crystal & space group & system & functional & density of states N(E) averaged over approximately E$_{F}$ ± 0.4 eV [states/eV per atom] \\
\hline
Zr6CN3 & R3 & F substituting for N (site 3 of 3), 1 in 9 & GGA-PBE & 0.513 \\
Sr$_{2}$Hf$_{2}$Pb$_{2}$Bi & Cc & - & PW91 & 0.726 \\
ordered Ba$_{0.75}$Sr$_{0.25}$ & Fm$\bar{3}$m & neutral V$_\text{Ba}$ (next to 8 Ba), calculated in a cell of 32 atoms & GGA-PBE & 1.112 \\
Hf$_{3}$ZrC$_{2}$N$_{2}$ & I4/mmm & neutral V$_\text{Hf}$ (next to 2 C and 4 N), calculated in a cell of 32 atoms & GGA-PBEsol & 0.185 \\